According to r2SCAN, the (110) surface of SnGe2 (Imma, orthorhombic) (d_slab = 11.9 Å, hydrogen termination) has a γ (relative to bulk and molecular H2) of 0.360 J/m². According to r2SCAN, AlZrSc2Si (P4/mmm, tetragonal) has a theoretical band-gap energy of 0.00 eV. At the r2SCAN level, the (110) surface of Ta3W5 (P4/mmm) (11.3 Å film) shows an average nearest-neighbor distance ⟨d_NN⟩ of 2.711 Å, a z_max − z_min of the slab's atomic positions of 9.036 Å and a shortest interatomic contact of 2.645 Å. According to r²SCAN+rVV10, a neutral N interstitial in Mg3AgIn12 (P4/mmm) (32-atom cell, from the pure elements) has a formation energy of 0.45 eV. According to HSE06, the (001) surface of PdCs2H2 (Pnnm, orthorhombic) (8.1 Å thick film) has an ionization potential (IP) of 3.24 eV. At the rev-vdW-DF2 level, neutral V_Se (site 2 of 3) in Sn4TaS7Se3 (P3m1, trigonal) (relative to the pure elements, supercell of 45 atoms) (remark: doubtful: it includes the strain energy of another functional's geometry) shows a formation energy of 0.83 eV. At the r2SCAN level, a neutral Fe-on-V antisite in V6FeIr (Pm-3) (32-atom cell, from the pure elements) (remark: doubtful: the cells may be in different spin or electronic states, so their differences needn't come from the stated change) shows a formation energy of 0.48 eV. According to PBEsol, the (11-20) surface of InNiRbCl6 (P312, trigonal) (12.7 Å thick film) has an E_vac − E_CBM of 5.46 eV.